Simulation summary

Bi$_{2}$O$_{2}$S(021)/InSe(0001) [P-6m2] interface / r2SCAN+rVV10 / work of separation: 0.254 J/m² / shortest distance across: 3.32 Å / interface dipole: 0.0997 eV
P213 RuSi(100) on P42/mnm TiO2(100) / r2SCAN+rVV10 / work of separation: 0.829 J/m² / shortest distance across: 1.70 Å / interface dipole: -0.632 eV
hexagonal CdSe(0001)A/Mg$_{2}$Ge(111) interface / r2SCAN+rVV10 / work of separation: 1.10 J/m² / shortest distance across: 2.59 Å / interface dipole: 1.33 eV
Cu$_{2}$HgSiSe$_{4}$(010)/YF$_{3}$(101) interface / r2SCAN+rVV10 / work of separation: 0.427 J/m² / shortest distance across: 2.24 Å / interface dipole: -0.100 eV
GaSb(110)/ScCl$_{3}$(0001) interface / r2SCAN+rVV10 / work of separation: 0.145 J/m² / shortest distance across: 3.68 Å / interface dipole: 0.0114 eV
Ag(110)/Lu$_{2}$Sn$_{2}$O$_{7}$(110) interface / r2SCAN+rVV10 (remark: this method failed a lab check: work of separation) / work of separation: 0.847 J/m²
P6/mmm VB2(10-11) on R-3m Bi(0001) / r2SCAN+rVV10 / work of separation: 1.02 J/m² / shortest distance across: 2.81 Å / contact potential: 0.725 eV
Y$_{5}$Ge$_{3}$(10-10)/TiN(100) interface / r2SCAN+rVV10 / work of separation: 1.69 J/m² / shortest distance across: 2.31 Å / contact potential: 0.193 eV
Cr$_{2}$AlC(0001)/hexagonal CdS(0001)B interface, fit 2 / r2SCAN+rVV10 (remark: this method failed a lab check: work of separation) / work of separation: 3.36 J/m²
CoSi$_{2}$(110)/Si$_{3}$Ge(112) [diamond structure (110)] interface / r2SCAN+rVV10 (remark: this method failed a lab check: work of separation) / work of separation: 3.01 J/m²
Rb$_{2}$Se(111)/BaSnO$_{3}$(100) interface / r2SCAN+rVV10 / work of separation: 0.743 J/m² / shortest distance across: 2.62 Å / interface dipole: -1.74 eV
LaZn(111)/Ru(0001) interface / r2SCAN+rVV10 / work of separation: 3.55 J/m² / shortest distance across: 2.56 Å / contact potential: -1.76 eV
anti-CdI2-structured Ta$_{2}$C(0001)–La(111) interface / r2SCAN+rVV10 / work of separation: 2.89 J/m² / work of adhesion (at most twice the metal's surface energy): 1.70 J/m² / contact angle: 0 degrees / spacing: 2.81 Å
F-43m GaP(110) on F-43m TbNiSb(110) / r2SCAN+rVV10 / work of separation: 1.48 J/m² / shortest distance across: 2.30 Å / interface dipole: 1.15 eV
Ba$_{3}$W$_{2}$O$_{9}$(01-12)/InAs(110) interface / r2SCAN+rVV10 / work of separation: 0.540 J/m² / shortest distance across: 2.24 Å / interface dipole: -1.09 eV
P63/mmc Ti(0001) on P-3m1 Ba3MgNb2O9(0001) / r2SCAN+rVV10 (remark: this method failed a lab check: work of separation) / work of separation: 1.79 J/m²
Cmc21 Al4CO4(010) on Fdd2 PtF4(010) / r2SCAN+rVV10 / work of separation: 3.10 J/m² / shortest distance across: 1.69 Å / interface dipole: -3.54 eV
hexagonal La(0001)/InGaSb$_{2}$(100) [zincblende (110)] interface / r2SCAN+rVV10 (remark: this method failed a lab check: work of separation) / work of separation: 1.89 J/m²
Na(110)/Zn$_{2}$PN$_{3}$(100) interface / r2SCAN+rVV10 (remark: this method failed a lab check: work of separation) / work of separation: 0.771 J/m²
rutile-structured SnO$_{2}$(110)–Sn(100) interface / r2SCAN+rVV10 (remark: this method failed a lab check: a work of adhesion's change between two substrates) / work of separation: 1.39 J/m² / work of adhesion (at most twice the metal's surface energy): 1.19 J/m² / contact angle: 0 degrees
RbDyO$_{2}$(0001)/InF$_{3}$(01-12) interface / r2SCAN+rVV10 / work of separation: 0.301 J/m² / shortest distance across: 2.80 Å / interface dipole: -2.90 eV
Fm-3m Pd(110) on P-3m1 La2O3(01-11) / r2SCAN+rVV10 (remark: this method failed a lab check: work of separation) / work of separation: 1.44 J/m²
Gd$_{3}$NbO$_{7}$(100)/Ca$_{2}$Si(011) interface / r2SCAN+rVV10 / work of separation: 2.39 J/m² / shortest distance across: 2.13 Å / interface dipole: -0.272 eV
tetragonal MoO$_{2}$(101)/Os(0001) interface / r2SCAN+rVV10 / work of separation: 3.70 J/m² / shortest distance across: 2.04 Å